First-principles data

Compound; Space group; Case; Functional; Remark; γ_surf [J/m^2]; experiment
Y2GeAs; Cmcm; (001) slab, 6.0 Å thick film; PET-OMAD-S (machine-learned potential); -; 1.3; -
ZrNb2C3; Immm; (010) surface, 4.5 Å film; HSE12s+SOC; doubtful: it includes the strain energy of another functional's geometry; 1.8; -
Cu2GeS3; Cmc21; (110) slab, 11.1 Å thick film; PBEsol; -; 0.4; -
VTa8; I4/mmm; (110) slab, 13.8 Å thick film; PBEsol; -; 2.6; -
Ir2TaTi; P4/mmm; (110) slab, 10.2 Å thick film; LDA; doubtful: it includes the strain energy of another functional's geometry; 2.9; -
Au4InGa2; R-3m; (10-11) surface, 3.6 Å film; HSE06; doubtful: it includes the strain energy of another functional's geometry; 0.5; -
AgAsO3; C2/m; (110) slab, 4.1 Å thick film; HISS; doubtful: it includes the strain energy of another functional's geometry; 0.2; -
PtRh4; I4/m; (101) slab, 9.7 Å thick film; r2SCAN+SOC; doubtful: it includes the strain energy of another functional's geometry; 2.5; -
SnPb3S4; R-3m; (10-10) slab, 3.6 Å thick film; PET-MAD-S 1.6 (machine-learned potential); -; 0.4; -
Pt4Rh4W; I4/mmm; (110) slab, 11.5 Å thick film; PBEsol; -; 2.4; -
Ni2PtCo3Fe4; Amm2; (010) slab, 3.6 Å thick film; MACE-MPA-0 (machine-learned potential); -; 2.1; -
TiVLiSe4; Cm; (010) slab, 8.7 Å thick film; MS-PBEl; doubtful: it includes the strain energy of another functional's geometry; 0.4; -
GaInNAs; R3m; (11-20) slab, 9.3 Å thick film; r2SCAN+D3(BJ); -; 0.4; -
rutile TiO2; -; (001) slab, 4.4 Å thick film; r2SCAN; -; 2.3; TiO2 (rutile, P42/mnm): mean surface energy = 2.2 J/m² (anhydrous surface)
Ga2InAs2Sb; Cm; (010) slab, 8.4 Å thick film; optPBE-vdW; doubtful: it includes the strain energy of another functional's geometry; 0.6; -
Ga3In2As2Sb3; Imm2; (100) slab, 8.6 Å thick film; r2SCAN; -; 0.5; -
Au6In2Sn; C2/m; (100) surface, 6.5 Å film; PBEsol; -; 0.9; -
MoW3Ta3; R3m; (11-20) slab, 6.8 Å thick film; HSE06; doubtful: it includes the strain energy of another functional's geometry; 3.3; -
Al2In2AsSb3; P1; (010) slab, 4.4 Å thick film; PBEsol; -; 0.5; -
rock-salt SrS; Fm-3m; (001) surface, 9.0 Å film; LDA; doubtful: it includes the strain energy of another functional's geometry; 0.5; -
NbRb2O3F; I4mm; (100) slab, 6.0 Å thick film; r2SCAN; -; 0.7; -
BiCuBaSe3; P21/m; (010) slab, 10.4 Å thick film; AM05; doubtful: it includes the strain energy of another functional's geometry; 0.6; -
Sn2Pb3SeTe4; I4/mmm; (100) slab, 8.9 Å thick film; PBEsol; -; 0.3; -
In2IrSr; Cmcm; (001) slab, 16.1 Å thick film; MACE-MPA-0 (machine-learned potential); -; 0.8; -